| crystal | space group | functional | remark | ΔH_mix relative to HfP₂O₆F₂ (P3̄m1) and HfP₂O₆Cl₂ (P3̄m1) [meV per atom] |
|---|---|---|---|---|
| HfP₂O₆ClF | P3m1 | SCAN+rVV10 | doubtful: the cell and its end members may not have kept one structure | -2.504 |